crystal & symmetry & theory & remark & energy relative to the ordered P-6m2 structure [meV per atom] \\
\hline
orthorhombic AgLiP$_2$Sr$_2$ & Pmmn & r2SCAN meta-GGA & - & -1.564 \\
orthorhombic AlInZr$_4$ & Pmmn & PET-OMat-S (machine-learned potential) & - & -7.963 \\
orthorhombic AsBa$_2$BiLi$_2$ & Amm2 & BEEF-vdW & doubtful: it includes the strain energy of another functional's geometry & -0.648 \\